First-principles data

(010)-oriented Mg2CdS3 surface (space group No. 43), d_slab = 6.0 Å by hybrid DFT (HSE06) => calculated band gap Eg 3.61 eV